{"compound": "bare bixbyite In2O3(111) surface", "system": "reaction In* + 3 HCl(g) + THF(g) → In vacancy holding 3 H + InCl3(THF)(g) at a top In atom (originally bonded to 5 O), 1.78 nm² cell", "method": "HSE06-D3(BJ)//r2SCAN+rVV10", "remark": "not checked against measurements; the last uptake includes an O atom's return to its site", "overall reaction energy per atom removed [eV]": -2.54}
{"compound": "ZnF2(110) slab", "system": "reaction Zn* + 2 F* + 2 NH3(g) → Zn vacancy + ZnF2(NH3)2(g) at a top Zn atom (originally bonded to 5 F), 1.65 nm² cell", "method": "ωB97M-V//r2SCAN+rVV10", "remark": "not checked against measurements", "overall reaction energy per atom removed [eV]": 2.11}
{"compound": "surface site with coordination number 5 on α-AlF3(01-12)", "system": "reaction Al* + 3 F* + Hacac(g) → Al vacancy + AlF2(acac)(g) + HF(g) at a top Al atom (originally bonded to 5 F), 1.92 nm² cell", "method": "rev-vdW-DF2//r2SCAN+rVV10", "remark": "r2SCAN+rVV10 missed its lab check on which materials etch", "overall reaction energy per atom removed [eV]": 3.72}
{"compound": "MgF2(110)", "system": "reaction Mg* + 2 F* + Ga(NMe2)3(g) → Mg vacancy + MgF(NMe2)(g) + GaF(NMe2)2(g) at a top Mg atom (originally bonded to 5 F), 1.58 nm² cell", "method": "HSE06-D3(BJ)//r2SCAN+rVV10", "remark": "r2SCAN+rVV10 missed its lab check on which materials etch", "overall reaction energy per atom removed [eV]": 6.64}
{"compound": "five-coordinate site of GaF3(01-12)", "system": "reaction Ga* + 3 F* + 2 CH4(g) → Ga vacancy + GaF(CH3)2(g) + 2 HF(g) at a top Ga atom (originally bonded to 5 F), 2.01 nm² cell", "method": "ωB97M-V//r2SCAN+rVV10", "remark": "r2SCAN+rVV10 missed its lab check on which materials etch", "overall reaction energy per atom removed [eV]": 6.03}
{"compound": "bulk HfF4", "space_group": "C2/c", "system": "etch reaction HfF4(s) + 3 CH3SH(g) → HfF(SCH3)3(g) + 3 HF(g)", "method": "rev-vdW-DF2//r2SCAN+rVV10", "remark": "only r2SCAN+rVV10 has a lab check's verdict", "overall reaction energy per atom removed [eV]": 4.68}
{"compound": "InF3(01-12) slab", "system": "reaction In* + 3 F* + 2 SiCl4(g) → In vacancy + InFCl2(g) + 2 SiFCl3(g) at a top In atom (originally bonded to 6 F), 1.17 nm² cell", "method": "r2SCAN+rVV10", "remark": "this method missed its lab check on which materials etch", "overall reaction energy per atom removed [eV]": 2.73}
{"compound": "MgCl2(10-14) slab", "system": "reaction Mg* + 2 Cl* + 2 CH3CN(g) → Mg vacancy + MgCl2(CH3CN)2(g) at a top Mg atom (originally bonded to 5 Cl), 1.56 nm² cell", "method": "ωB97M-V//r2SCAN+rVV10", "remark": "not checked against measurements", "overall reaction energy per atom removed [eV]": 1.52}
{"compound": "chlorinated monoclinic HfO2(-111) surface at a Cl coverage of 9.2 nm⁻²", "system": "reaction Hf* + 4 Cl* + N2H4(g) → Hf vacancy + HfCl4(N2H4)(g) at a top Hf atom (originally bonded to 4 O and 3 Cl), 1.31 nm² cell", "method": "rev-vdW-DF2//r2SCAN+rVV10", "remark": "not checked against measurements; includes the strain of a crowded layer; may include a rearrangement of the surface", "overall reaction energy per atom removed [eV]": -0.21}
{"compound": "YF3(010) slab", "system": "reaction Y* + 3 F* + Si(CH3)3(OCH3)(g) → Y vacancy + YF2(OCH3)(g) + SiF(CH3)3(g) at a top Y atom (originally bonded to 8 F), 1.66 nm² cell", "method": "r2SCAN+rVV10", "remark": "this method missed its lab check on which materials etch", "overall reaction energy per atom removed [eV]": 6.58}
{"compound": "CuCl2(001) slab", "system": "reaction Cu* + 2 Cl* + TMEDA(g) → Cu vacancy + CuCl2(TMEDA)(g) (TMEDA = tetramethylethylenediamine) at a top Cu atom (originally bonded to 4 Cl), 1.67 nm² cell", "method": "rev-vdW-DF2//r2SCAN+rVV10", "remark": "not checked against measurements; a lower magnetic state may exist; its electronic state is in doubt", "overall reaction energy per atom removed [eV]": 1.14}
{"compound": "(100) surface of δ-ZnCl2", "system": "reaction Zn* + 2 Cl* + C2H6(g) → Zn vacancy + ZnCl(C2H5)(g) + HCl(g) at a top Zn atom (originally bonded to 4 Cl), 1.82 nm² cell", "method": "RPBE//r2SCAN+rVV10", "remark": "r2SCAN+rVV10 missed its lab check on which materials etch", "overall reaction energy per atom removed [eV]": 2.55}